{"compound": "CaAl2Si2-type Mg₂BaAs₂", "system": "vacancy on the As sublattice", "method": "r²SCAN+rVV10 with HSE06 band edges", "remark": "further charges may be stable", "emission bandwidth at room temperature for electron capture by a center of charge +2 [eV]": 0.33}